DFT results

AM05 run on cementite-type nickel carbide finished: electronic DOS in a window of about ±0.4 eV centered on the Fermi energy = 0.690 states/eV per atom
MS2 run on RuBiK2O6 [Fm-3m] finished: electronic DOS in a window of about ±0.2 eV centered on the Fermi energy = 0.522 states/eV per atom, DOS spin polarization near E_F = 85.24 %, largest local spin magnetic moment μ_spin = 0.727 μB
mBEEF run on Ga4Nb3 [Immm] (remark: doubtful: it includes the strain energy of another functional's geometry) finished: ΔH_f = -0.27 eV atom⁻¹
HSE06 run on Sn6InCu [R-3], -2.4% uniaxial strain along [1-100] finished: volume per atom = 26.1 Å3/atom
PBEsol run on ordered In0.6Al0.4Sb [R3m] finished: volume per atom = 32.4 Å3/atom
r2SCAN run on ordered HgCuS1.5Te0.5 [Cm] finished: volume per atom = 23.1 Å3/atom
r2SCAN run on zinc iodide (ZnI2), nanosheet finished: effective mass of electrons = 0.39 m_e
HSE06 run on FeZr2Si3 [P6_3/mmc] finished: volume per atom = 14.4 Å3/atom